Calculated properties

Compound & Space group & Functional & Calculated energy band gap [eV] \\
\hline
InGa2AlP4 & P-4m2 & BLYP & 0.94 \\
SSeZn$_{2}$ & P3m1 & DFT-PBEsol & 1.21 \\
AlAsBN & P3m1 & DFT-PBEsol & 0.36 \\
Ga$_{3}$LuO$_{6}$ & R3 & DFT-PBEsol & 2.58 \\